Relaxed structures from a DFT study of the reaction O-AlMe2* + glycol → O-AlMe(OCH2CH2OH)* + CH4 (co-reactant's ligand exchange; following O-H* + AlMe3 → O-AlMe2* + CH4; the grafted Al is bonded to one O and one OH of the surface) on α-cristobalite SiO2(101) with 4.9 single silanols per nm²

They can include metastable forms, forms that only their symmetry keeps from distorting, and reference structures, such as a clean host or a free molecule. Many lattices were held, and may come from another functional. Learned potentials proposed many of the starting structures, and made any amorphous part.

A slab (1 Al, 3 C, 23 H, 66 O and 32 Si atoms), relaxed in r2SCAN+rVV10 with the first 40 atoms held:
125
Lattice="12.8567 0 0 -2.0524 12.6918 0 0 0 25" pbc="T T F"
H 7.08 2.814 6
H 3.353 5.987 6
H -0.375 9.16 6
H 8.755 12.333 6
H 1.73 0.184 6.474
H 10.859 3.357 6.474
H 7.132 6.53 6.474
H 3.405 9.703 6.474
O 5.86 1.102 7.332
O 2.133 4.275 7.332
O 11.262 7.448 7.332
O 7.535 10.621 7.332
Si 6.589 2.542 7.355
Si 2.862 5.715 7.355
Si -0.866 8.888 7.355
Si 8.264 12.061 7.355
Si 2.254 0.295 7.843
O 9.267 0.518 7.774
Si 11.383 3.467 7.843
O 5.539 3.691 7.774
Si 7.656 6.64 7.843
O 1.812 6.864 7.774
Si 3.929 9.813 7.843
O 10.941 10.037 7.774
O 0 2.816 7.898
O 9.129 5.989 7.898
O 5.402 9.162 7.898
O 1.675 12.335 7.898
Si 5.232 0.017 8.345
O 2.383 1.84 8.29
Si 1.505 3.19 8.345
O 11.512 5.013 8.29
Si 10.634 6.363 8.345
O 7.785 8.186 8.29
Si 6.907 9.536 8.345
O 4.058 11.358 8.29
O 7.806 2.577 8.414
O 4.078 5.75 8.414
O 0.351 8.923 8.414
O 9.481 12.096 8.414
Si 1.643 8.061 8.844
Si 9.107 1.722 8.852
O 10.409 2.676 8.865
Si 5.378 4.893 8.856
O 6.681 5.849 8.864
O 2.953 9.012 8.869
Si 10.787 11.238 8.857
O -0.775 12.201 8.863
O 5.247 0.666 9.825
O 1.542 3.847 9.814
O 10.64 7.022 9.82
O 6.911 10.145 9.84
O 1.366 7.435 10.303
O 8.933 1.154 10.359
O 5.196 4.331 10.361
O 10.655 10.662 10.363
O 0.105 2.157 11.202
Si 0.869 3.584 11.248
O 9.201 5.358 11.233
Si 4.587 0.409 11.273
Si 9.994 6.77 11.272
Si 6.28 9.929 11.306
O 1.796 11.666 11.252
O 5.474 8.534 11.37
O 3.566 1.605 11.64
O -0.174 4.769 11.584
O 5.282 11.166 11.625
O 8.978 7.968 11.66
Si 1.921 7.619 11.809
Si 9.44 1.387 11.881
Si 5.671 4.542 11.898
O 3.387 6.957 11.91
Si -1.7 10.882 11.895
O 10.904 0.767 12.132
O 7.146 3.926 12.132
O 2.104 9.179 12.155
O -0.236 10.277 12.186
O 9.539 2.951 12.259
O 5.779 6.1 12.307
O -1.616 12.453 12.259
O 5.777 0.467 12.383
Si 12.458 1.134 12.362
O 2.025 3.611 12.378
Si 8.688 4.321 12.375
O 11.168 6.776 12.383
Si 4.857 7.428 12.399
O 7.48 10.005 12.393
Si 1.344 10.59 12.399
Si -0.384 5.888 12.738
Si 5.061 12.33 12.717
O 8.391 0.605 12.845
Si 3.343 2.758 12.762
O 4.631 3.73 12.839
O 0.904 6.864 12.82
Si 8.802 9.139 12.764
O 10.08 10.116 12.833
O -0.168 1.845 13.813
O 8.896 5.011 13.837
O 1.791 11.157 13.817
O 4.902 7.967 13.909
O -0.743 5.158 14.149
H 0.737 1.797 14.157
O 2.952 2.111 14.203
H 9.806 5.019 14.168
O 4.736 11.63 14.179
H -0.406 4.262 14.278
H 8.463 7.567 14.33
O 8.52 8.527 14.252
H 4.264 8.561 14.366
H 5.445 11.013 14.641
H 3.555 1.506 14.651
H 7.044 9.683 14.946
Al 3.048 11.271 15.001
O 6.368 10.172 15.449
O 3.564 9.702 15.604
H 5.17 1.011 15.83
H 5.843 8.246 16.007
C 4.783 0.063 16.231
H 3.715 0.198 16.44
C 5.814 9.255 16.422
C 4.394 9.656 16.751
H 3.216 12.648 17.206
H 6.424 9.295 17.332
H 4.413 10.633 17.26
H 4.003 8.927 17.473

A slab (1 Al, 3 C, 23 H, 66 O and 32 Si atoms), relaxed in r2SCAN+rVV10 with the first 40 atoms held:
125
Lattice="12.8567 0 0 -2.0524 12.6918 0 0 0 25" pbc="T T F"
H 7.08 2.814 6
H 3.353 5.987 6
H -0.375 9.16 6
H 8.755 12.333 6
H 1.73 0.184 6.474
H 10.859 3.357 6.474
H 7.132 6.53 6.474
H 3.405 9.703 6.474
O 5.86 1.102 7.332
O 2.133 4.275 7.332
O 11.262 7.448 7.332
O 7.535 10.621 7.332
Si 6.589 2.542 7.355
Si 2.862 5.715 7.355
Si -0.866 8.888 7.355
Si 8.264 12.061 7.355
Si 2.254 0.295 7.843
O 9.267 0.518 7.774
Si 11.383 3.467 7.843
O 5.539 3.691 7.774
Si 7.656 6.64 7.843
O 1.812 6.864 7.774
Si 3.929 9.813 7.843
O 10.941 10.037 7.774
O 0 2.816 7.898
O 9.129 5.989 7.898
O 5.402 9.162 7.898
O 1.675 12.335 7.898
Si 5.232 0.017 8.345
O 2.383 1.84 8.29
Si 1.505 3.19 8.345
O 11.512 5.013 8.29
Si 10.634 6.363 8.345
O 7.785 8.186 8.29
Si 6.907 9.536 8.345
O 4.058 11.358 8.29
O 7.806 2.577 8.414
O 4.078 5.75 8.414
O 0.351 8.923 8.414
O 9.481 12.096 8.414
Si 1.643 8.062 8.842
Si 9.107 1.72 8.851
O 10.407 2.676 8.866
Si 5.377 4.893 8.856
O 6.68 5.849 8.866
O 2.954 9.011 8.87
Si 10.788 11.239 8.853
O -0.774 12.202 8.862
O 5.253 0.668 9.824
O 1.547 3.853 9.811
O 10.633 6.993 9.834
O 6.917 10.156 9.839
O 8.933 1.124 10.347
O 1.368 7.441 10.304
O 5.18 4.331 10.359
O 10.657 10.661 10.354
O 0.099 2.163 11.186
Si 0.872 3.584 11.243
O 1.818 11.645 11.231
Si 4.596 0.394 11.269
O 9.214 5.368 11.325
Si 10.016 6.774 11.309
O 5.521 8.485 11.318
Si 6.304 9.901 11.306
O -0.161 4.771 11.588
O 3.567 1.576 11.651
O 9.036 7.999 11.685
O 5.27 11.1 11.673
Si 1.925 7.616 11.807
Si 9.452 1.359 11.865
Si 5.676 4.508 11.893
O 3.396 6.953 11.899
Si -1.689 10.892 11.88
O 10.918 0.739 12.111
O 7.146 3.879 12.088
O 9.544 2.922 12.226
O 2.12 9.172 12.171
O -0.227 10.268 12.158
O -1.577 12.468 12.228
Si 12.467 1.129 12.341
O 5.776 6.066 12.325
Si 4.877 7.403 12.342
O 5.789 0.442 12.379
O 2.032 3.597 12.368
Si 8.678 4.28 12.405
O 11.207 6.778 12.403
O 7.473 9.961 12.418
Si 1.347 10.583 12.382
Si 5.07 12.307 12.721
O 8.41 0.565 12.833
Si 3.341 2.738 12.763
O 4.637 3.7 12.839
Si -0.357 5.877 12.758
O 0.934 6.854 12.83
Si 8.833 9.147 12.809
O 10.086 10.167 12.829
O -0.171 1.838 13.795
O 4.898 8.056 13.837
O 1.775 11.171 13.799
O 8.782 4.84 13.916
H 0.734 1.798 14.143
O 2.938 2.105 14.206
H -0.433 4.211 14.249
O -0.668 5.144 14.172
H 9.638 5.14 14.242
O 4.724 11.657 14.217
H 4.126 8.458 14.289
O 8.641 8.475 14.264
H 5.989 9.189 14.549
H 5.4 11.026 14.646
H 3.535 1.502 14.663
H 8.071 8.968 14.871
Al 2.996 11.295 15.011
O 6.267 9.805 15.267
O 3.49 9.729 15.642
H 5.124 1.039 15.855
C 4.71 0.092 16.229
H 5.67 8.108 16.283
H 3.636 0.234 16.398
C 5.713 9.186 16.458
C 4.339 9.743 16.776
H 4.459 10.768 17.164
H 3.1 12.66 17.222
H 6.401 9.383 17.284
H 3.905 9.146 17.589

A slab (1 Al, 3 C, 23 H, 66 O and 32 Si atoms), relaxed in r2SCAN+rVV10 with the first 40 atoms held:
125
Lattice="12.8567 0 0 -2.0524 12.6918 0 0 0 25" pbc="T T F"
H 7.08 2.814 6
H 3.353 5.987 6
H -0.375 9.16 6
H 8.755 12.333 6
H 1.73 0.184 6.474
H 10.859 3.357 6.474
H 7.132 6.53 6.474
H 3.405 9.703 6.474
O 5.86 1.102 7.332
O 2.133 4.275 7.332
O 11.262 7.448 7.332
O 7.535 10.621 7.332
Si 6.589 2.542 7.355
Si 2.862 5.715 7.355
Si -0.866 8.888 7.355
Si 8.264 12.061 7.355
Si 2.254 0.295 7.843
O 9.267 0.518 7.774
Si 11.383 3.467 7.843
O 5.539 3.691 7.774
Si 7.656 6.64 7.843
O 1.812 6.864 7.774
Si 3.929 9.813 7.843
O 10.941 10.037 7.774
O 0 2.816 7.898
O 9.129 5.989 7.898
O 5.402 9.162 7.898
O 1.675 12.335 7.898
Si 5.232 0.017 8.345
O 2.383 1.84 8.29
Si 1.505 3.19 8.345
O 11.512 5.013 8.29
Si 10.634 6.363 8.345
O 7.785 8.186 8.29
Si 6.907 9.536 8.345
O 4.058 11.358 8.29
O 7.806 2.577 8.414
O 4.078 5.75 8.414
O 0.351 8.923 8.414
O 9.481 12.096 8.414
Si 1.652 8.064 8.844
Si 9.105 1.72 8.854
O 10.408 2.674 8.867
Si 5.377 4.894 8.851
O 6.682 5.846 8.865
O 2.953 9.022 8.865
Si 10.782 11.236 8.856
O -0.776 12.197 8.864
O 5.254 0.685 9.814
O 1.498 3.825 9.832
O 10.665 6.998 9.826
O 6.928 10.181 9.822
O 1.468 7.439 10.32
O 8.91 1.155 10.359
O 5.164 4.335 10.351
O 10.614 10.648 10.354
Si 4.556 0.449 11.245
O 1.708 11.737 11.188
O 0.067 2.199 11.312
Si 0.854 3.616 11.297
O 9.199 5.373 11.283
Si 10.007 6.779 11.277
O 5.499 8.513 11.265
Si 6.276 9.929 11.27
O 3.572 1.671 11.607
O -0.144 4.839 11.649
O 8.995 8.002 11.586
O 5.245 11.135 11.602
Si 1.974 7.709 11.831
Si 9.401 1.362 11.891
Si 5.678 4.537 11.873
Si -1.75 10.866 11.887
O 10.861 0.728 12.125
O 7.143 3.888 12.054
O 3.432 7.069 12.101
O 2.117 9.287 12.11
O -0.277 10.261 12.149
O -1.66 12.437 12.24
O 9.507 2.92 12.293
O 5.824 6.096 12.274
Si 1.287 10.661 12.339
O 5.733 0.45 12.367
Si 12.405 1.114 12.407
O 2.036 3.641 12.402
Si 8.671 4.298 12.381
O 11.164 6.797 12.405
Si 4.971 7.466 12.398
O 7.447 9.983 12.386
Si 8.77 9.111 12.748
Si 5.004 12.298 12.691
O 8.341 0.564 12.837
Si 3.355 2.788 12.766
O 4.641 3.766 12.847
Si -0.341 5.984 12.787
O 0.915 7.005 12.829
O 10.06 10.081 12.85
O 1.667 11.267 13.761
O 12.554 1.712 13.906
O 8.914 4.884 13.877
O 5.259 8.095 13.86
H 8.736 5.817 14.048
O 4.627 11.573 14.14
H 0.591 1.904 14.219
O 3.013 2.104 14.199
O 8.495 8.357 14.168
O -0.455 5.376 14.282
H 4.587 8.664 14.34
H 7.553 8.279 14.379
H 11.637 4.823 14.472
H 5.255 10.92 14.476
H 3.624 1.467 14.586
H 1.129 8.432 14.988
Al 2.773 11.103 15.104
O 3.601 9.521 15.287
H 5.391 0.847 15.764
H 3.263 7.539 15.792
H 0.427 10.41 15.831
C 1.479 8.716 15.985
C 2.974 8.548 16.107
O 1.289 10.146 16.179
C 2.877 12.675 16.259
H 3.948 0.297 16.638
H 0.925 8.163 16.748
H 3.492 12.49 17.148
H 3.282 8.681 17.153

A slab (1 Al, 3 C, 23 H, 66 O and 32 Si atoms), relaxed in r2SCAN+rVV10 with the first 40 atoms held:
125
Lattice="12.8567 0 0 -2.0524 12.6918 0 0 0 25" pbc="T T F"
H 7.08 2.814 6
H 3.353 5.987 6
H -0.375 9.16 6
H 8.755 12.333 6
H 1.73 0.184 6.474
H 10.859 3.357 6.474
H 7.132 6.53 6.474
H 3.405 9.703 6.474
O 5.86 1.102 7.332
O 2.133 4.275 7.332
O 11.262 7.448 7.332
O 7.535 10.621 7.332
Si 6.589 2.542 7.355
Si 2.862 5.715 7.355
Si -0.866 8.888 7.355
Si 8.264 12.061 7.355
Si 2.254 0.294 7.843
O 9.266 0.518 7.774
Si 11.383 3.467 7.843
O 5.539 3.691 7.774
Si 7.656 6.64 7.843
O 1.812 6.864 7.774
Si 3.929 9.813 7.843
O 10.942 10.037 7.774
O 0 2.816 7.898
O 9.129 5.989 7.898
O 5.402 9.162 7.898
O 1.675 12.335 7.898
Si 5.232 0.017 8.345
O 2.383 1.84 8.29
Si 1.505 3.19 8.345
O 11.512 5.013 8.29
Si 10.634 6.363 8.345
O 7.785 8.186 8.29
Si 6.907 9.536 8.345
O 4.058 11.358 8.29
O 7.806 2.577 8.414
O 4.078 5.75 8.414
O 0.351 8.923 8.414
O 9.48 12.096 8.414
Si 1.643 8.061 8.844
Si 9.108 1.721 8.852
O 10.409 2.676 8.866
Si 5.378 4.894 8.856
O 6.681 5.85 8.865
O 2.953 9.012 8.87
Si 10.787 11.238 8.856
O -0.775 12.202 8.864
O 5.247 0.667 9.824
O 1.541 3.846 9.815
O 10.639 7.024 9.82
O 6.912 10.147 9.839
O 1.367 7.435 10.303
O 8.934 1.153 10.359
O 5.198 4.332 10.362
O 10.656 10.658 10.361
O 0.098 2.164 11.211
O 9.204 5.361 11.238
Si 4.586 0.414 11.273
Si 0.868 3.589 11.251
Si 9.995 6.774 11.273
Si 6.28 9.932 11.306
O 1.792 11.673 11.254
O 5.474 8.537 11.368
O 3.567 1.612 11.638
O -0.17 4.778 11.587
O 5.281 11.168 11.626
O 8.977 7.971 11.661
Si 1.925 7.622 11.807
Si 9.441 1.387 11.881
Si 5.674 4.545 11.899
O 3.39 6.959 11.91
Si -1.698 10.882 11.892
O 10.904 0.764 12.135
O 7.148 3.929 12.136
O 2.109 9.183 12.148
O -0.235 10.276 12.188
O -1.612 12.455 12.249
O 9.541 2.951 12.257
O 5.783 6.103 12.306
O 5.776 0.47 12.383
Si 12.457 1.133 12.364
O 2.025 3.614 12.381
Si 8.69 4.321 12.377
O 11.17 6.786 12.382
Si 4.859 7.431 12.398
O 7.48 10.008 12.393
Si 1.345 10.591 12.399
Si -0.382 5.9 12.739
Si 5.06 12.334 12.717
O 8.391 0.608 12.846
Si 3.345 2.763 12.762
O 4.632 3.736 12.84
O 0.907 6.873 12.822
Si 8.803 9.144 12.763
O 10.081 10.121 12.832
O -0.168 1.828 13.821
O 8.899 5.007 13.841
O 1.794 11.152 13.819
O 4.906 7.97 13.909
H 0.739 1.784 14.161
O 2.958 2.115 14.203
H 9.811 5.024 14.168
O -0.748 5.177 14.153
O 4.736 11.636 14.18
H -0.382 4.298 14.308
H 8.446 7.578 14.331
O 8.526 8.537 14.254
H 4.272 8.565 14.37
H 3.56 1.508 14.649
H 5.45 11.022 14.64
H 7.06 9.707 14.939
Al 3.052 11.266 15.003
O 6.381 10.189 15.444
O 3.579 9.699 15.602
H 5.147 1.002 15.836
H 5.872 8.258 15.997
C 4.773 0.05 16.239
H 3.703 0.172 16.448
C 5.836 9.266 16.414
C 4.413 9.655 16.747
H 3.209 12.643 17.213
H 6.446 9.308 17.324
H 4.424 10.629 17.261
H 4.029 8.919 17.466

A slab (1 Al, 3 C, 23 H, 66 O and 32 Si atoms), relaxed in r2SCAN+rVV10 with the first 40 atoms held:
125
Lattice="12.8567 0 0 -2.0524 12.6918 0 0 0 25" pbc="T T F"
H 7.08 2.814 6
H 3.353 5.987 6
H -0.375 9.16 6
H 8.755 12.333 6
H 1.73 0.184 6.474
H 10.859 3.357 6.474
H 7.132 6.53 6.474
H 3.405 9.703 6.474
O 5.86 1.102 7.332
O 2.133 4.275 7.332
O 11.262 7.448 7.332
O 7.535 10.621 7.332
Si 6.589 2.542 7.355
Si 2.862 5.715 7.355
Si -0.866 8.888 7.355
Si 8.264 12.061 7.355
Si 2.254 0.294 7.843
O 9.266 0.518 7.774
Si 11.383 3.467 7.843
O 5.539 3.691 7.774
Si 7.656 6.64 7.843
O 1.812 6.864 7.774
Si 3.929 9.813 7.843
O 10.942 10.037 7.774
O 0 2.816 7.898
O 9.129 5.989 7.898
O 5.402 9.162 7.898
O 1.675 12.335 7.898
Si 5.232 0.017 8.345
O 2.383 1.84 8.29
Si 1.505 3.19 8.345
O 11.512 5.013 8.29
Si 10.634 6.363 8.345
O 7.785 8.186 8.29
Si 6.907 9.536 8.345
O 4.058 11.358 8.29
O 7.806 2.577 8.414
O 4.078 5.75 8.414
O 0.351 8.923 8.414
O 9.48 12.096 8.414
Si 9.103 1.716 8.847
Si 5.385 4.895 8.848
Si 10.773 11.252 8.839
O 10.413 2.666 8.867
O 6.683 5.852 8.864
Si 1.651 8.066 8.861
O 2.955 9.02 8.866
O -0.766 12.184 8.873
O 10.705 7.021 9.812
O 6.969 10.179 9.819
O 5.238 0.615 9.852
O 1.501 3.73 9.871
O 8.893 1.104 10.324
O 5.238 4.31 10.343
O 1.472 7.498 10.365
O 10.451 10.786 10.356
O 9.514 5.092 11.124
Si 10.127 6.582 11.247
O 5.614 8.39 11.165
Si 6.365 9.818 11.266
Si 4.743 0.295 11.362
Si 1.035 3.404 11.382
O 1.955 11.545 11.355
O 0.435 1.886 11.487
O 8.972 7.631 11.662
O -0.275 10.116 11.669
O 5.323 10.962 11.697
O 11.018 0.523 11.793
Si 9.531 1.187 11.808
O 3.707 1.443 11.847
O -0.077 4.489 11.828
Si 5.848 4.484 11.836
Si 11.083 10.664 11.818
Si 1.997 7.617 11.899
O 7.339 3.883 11.965
O 3.503 7.054 12.032
O 9.677 2.727 12.274
Si 8.894 4.138 12.288
O 5.91 6.036 12.274
O 11.316 6.645 12.333
Si 5.047 7.399 12.324
O 7.571 9.779 12.345
Si 1.162 10.525 12.34
O 5.989 0.342 12.387
O 2.286 3.552 12.391
O 2.007 9.147 12.422
Si 12.433 0.911 12.456
Si 8.81 8.826 12.74
O 10.161 9.725 12.738
O -1.65 12.133 12.661
O 8.584 0.373 12.82
O 4.891 3.657 12.82
Si -0.277 5.763 12.825
O 1.042 6.694 12.821
Si 5.209 12.131 12.817
Si 3.599 2.704 12.862
O 9.084 4.885 13.727
O 0.857 11.209 13.748
O 5.201 8.126 13.775
O 12.181 1.521 13.913
H 9.973 4.835 14.114
H 6.089 8.129 14.158
O 8.459 8.194 14.195
H -0.069 2.168 14.338
O -0.697 5.258 14.306
H 8.732 7.278 14.333
H 4.762 10.58 14.346
O 5.048 11.499 14.293
O 3.41 2.32 14.412
Al -0.61 11.743 14.488
H 2.882 1.524 14.711
H 1.783 3.217 14.769
H -0.113 4.623 14.765
H 11.19 9.512 15.21
O 1.765 0.569 15.272
O 0.933 3.236 15.256
C 11.106 10.559 15.511
H 10.046 10.824 15.451
H -0.048 0.842 16.239
C 1.017 1.067 16.372
C 1.212 2.565 16.505
H -1.465 10.614 16.569
H 2.24 2.8 16.795
H 1.347 0.595 17.307
H 0.528 2.965 17.257
